* ScNbO4 (Cmmm): WC conduction-band effective mass 0.83 m₀
* VCu3 (P63/mmc): HSE06 (remark: not the ground state) mean atomic volume 13.2 A^3/atom
* PbZn4S3Te2 (I4/mmm), on the lattice of PbCd4S3Te2: r2SCAN average nearest-neighbor distance 2.530 Å
* LaZrPd2Ge2 (P-3m1, No. 164): PBEsol theoretical band gap E_g 0.00 eV
* Ti (P6/mmm, No. 191): rMS-RPBEl (remark: doubtful: the average over energy may be far from the value at the Fermi level itself, and can even change the other way) near-Fermi-level density of states (DOS, window half-width ≈ 0.2 eV) 0.867 states/eV per atom
* In3GaAs2Sb2 (Pmm2, No. 25), +1.5% biaxial strain in the (001) plane: HSE06 theoretical smallest direct gap 0.172 eV
* CaMgO4 (P21/c): r2SCAN mean atomic volume 11.1 A^3/atom
* Ag3TeS3F (R3m): r2SCAN elastic-constant Debye temperature T_D 111.8 K
* Y5Cu4Ga (P4/mmm), -1.2% uniaxial strain along [001]: r2SCAN near-Fermi-level density of states (DOS, window half-width ≈ 0.2 eV) 0.563 states/eV per atom, uniaxial tensile stress (negative in compression) -1.308 GPa
* CrTi2HfN4 (Cmmm, No. 65): r2SCAN+rVV10 near-Fermi-level density of states (DOS, window half-width ≈ 0.2 eV) 0.425 states/eV per atom, spin polarization near E_F -4.44 %, max. atomic spin moment m_s 2.334 μ_B
* Rb2CuCl3 (I4/mmm, No. 139): LDA theoretical smallest direct gap 1.843 eV
* HfTi4S10 (P-3m1), +3% biaxial strain in the (0001) plane: r2SCAN+D3(BJ) a-axis length 3.558 Å, lattice parameter c 28.18 Å, crystal density 3.713 g cm⁻³, average nearest-neighbor distance 2.467 Å, smallest first-neighbour distance of hafnium 2.520 Å, d_max from Hf to its first coordination shell 2.520 Å
* Na2LaYTe4 (P2/m, No. 10): r2SCAN heat of formation -1.63 eV atom⁻¹
* C7H5BrO2 (P21): HSE06+D3 mean atomic volume 11.3 A^3/atom
* Ti4Rh4Sb3As (P-43m, No. 215): LDA theoretical smallest direct gap 0.718 eV
* Ti4Pt5Pd (P4/mmm): LDA theoretical band gap E_g 0.00 eV